First-principles data

Q: What does EAM (force field) give for fcc platinum?
A: The bulk modulus B is 284 GPa.
When Pt (Fm-3m) is measured, the bulk modulus is 278.3 GPa (fcc).